compound  system  theory  remark  thermochemical threshold energy at 0 K [eV]
gas-phase dissociative ionization e⁻ + FeCpH(CO) → FeH(CO)⁺ + Cp + 2 e⁻  -  B2GP-PLYP-D3(BJ)//ωB97X-D3(BJ)  not checked against measurements  11.11
gas-phase dissociative ionization e⁻ + Ir(MeCp) → Ir + MeCp⁺ + 2 e⁻  -  PBE0-D3(BJ)//ωB97X-D3(BJ)  not checked against measurements; includes a large, rough spin-orbit shift; a ground state's spin is unsure  10.75
gas-phase dissociative ionization e⁻ + SiMe2(OEt)2 → SiMe2(OEt) + OEt⁺ (rearranged) + 2 e⁻  -  B2GP-PLYP-D3(BJ)//ωB97X-D3(BJ)  not checked against measurements  11.45
gas-phase reaction e + NI → N⁺ + I + 2e  -  CCSD(T)//ωB97X-D3(BJ)  not checked against measurements  16.03
gas-phase dissociative ionization e⁻ + Mo(NtBu)2Me → Mo(NtBu)Me + NtBu⁺ (rearranged) + 2 e⁻  -  PBE0-D3(BJ)//ωB97X-D3(BJ)  not checked against measurements; the double hybrid and the other functionals disagree  10.53
gas-phase dissociative ionization e⁻ + AlMe(iBu) → AlMe⁺ + iBu + 2 e⁻  -  ωB97M-V//ωB97X-D3(BJ)  not checked against measurements  9.32
the gas-phase dissociative ionization e⁻ + BMe2(OH2) → BMe2 + H2O⁺ + 2 e⁻  -  r2SCAN-D4//ωB97X-D3(BJ)  not checked against measurements  12.59
gas-phase reaction e + CoI → Co⁺ + I + 2e  -  PBE0-D3(BJ)//ωB97X-D3(BJ)  not checked against measurements; includes a large, rough spin-orbit shift  10.40
gas-phase dissociative ionization e⁻ + HfF4(py) → HfF4 + pyridine⁺ + 2 e⁻  py: pyridine  PBE0-D3(BJ)//ωB97X-D3(BJ)  not checked against measurements  10.02
gas-phase dissociative ionization e⁻ + Ni(EtCp)F → Ni(EtCp)⁺ + F + 2 e⁻  -  PBE0-D3(BJ)//ωB97X-D3(BJ)  not checked against measurements; a ground state's spin is unsure  11.74
the gas-phase dissociative ionization e⁻ + TiF3 → TiF2⁺ + F + 2 e⁻  -  r2SCAN-D4//ωB97X-D3(BJ)  not checked against measurements  14.33
gas-phase dissociative ionization e⁻ + Ir(thd)(CO)2 → Ir(CO)2 + thd⁺ (rearranged) + 2 e⁻  thd: 2,2,6,6-tetramethyl-3,5-heptanedionato  B2GP-PLYP-D3(BJ)//ωB97X-D3(BJ)  not checked against measurements  10.87
gas-phase electron-impact dissociative ionization Mn(O2CH) + e⁻ → Mn⁺ + O2CH + 2e⁻  -  r2SCAN-D4//ωB97X-D3(BJ)  not checked against measurements  10.99
CHF2⁻ + CF2 channel of dissociative attachment to CHF2CF2 in the gas phase  parent molecule: 1,1,2,2-tetrafluoroethyl radical  PBE0-D3(BJ)//ωB97X-D3(BJ)  not checked against measurements  2.03
the gas-phase dissociative electron attachment e⁻ + Hf(OH)2 → Hf(OH)⁻ + OH  -  ωB97M-V//ωB97X-D3(BJ)  not checked against measurements; an electronic state is unsure  5.77
gas-phase dissociative ionization e⁻ + AlHMeCl → AlHCl + CH3⁺ + 2 e⁻  -  ωB97M-V//ωB97X-D3(BJ)  not checked against measurements  13.35